At the DFT (r2SCAN) level, monoclinic Y6P5Se(131) surface (C2/m, no. 12) (top layer Y6P5Se, then Y6P5Se) shows a surface energy of 0.79 J/m2.

According to DFT (r2SCAN), the (101) surface of Ba5SrAu5 (C2/m) (ending in Ba5SrAu5 over Ba5SrAu5) has a surface energy of 0.38 J/m2.

At the DFT (r2SCAN) level, half-Heusler CuMgSb(100) surface (top layer half a layer of Cu, then MgSb) shows a surface energy of 0.89 J/m2.

At the DFT (r2SCAN) level, tetragonal Zn2CdMgO4(102) surface (I-42m, no. 121) (top layer O, then MgCdZn2O2) shows a surface energy of 1.14 J/m2.

According to r²SCAN+rVV10, tetragonal Zn2HgMg2Se5(001) surface (I-4m2, no. 119) (top layer half a layer of Hg, then Se) has a surface energy of 0.34 J/m2.

According to DFT (r2SCAN), the (10-10) surface of TaNbGaC (P63mc) (ending in Ga (out of TaNbGa) over TaNb (out of TaNbGa) and 2 C) has a surface energy of 2.04 J/m2.

According to DFT (r2SCAN), orthorhombic CdSO4(112) surface (Cmcm, no. 63) (top layer O, then O and O) has a surface energy of 0.44 J/m2.

At the DFT (r2SCAN) level, the (131) surface of LaCuGe2 (Cmcm) (ending in Cu over Ge) shows a surface energy of 0.91 J/m2.